Task: estimate the PBEsol result for NiPdGe2 (P21/m) (-1.2% uniaxial strain along [001]).
Answer: volume 14 Å3/atom

Task: estimate the r2SCAN result for NbHf5C3 (P31m).
Answer: volume 16 Å3/atom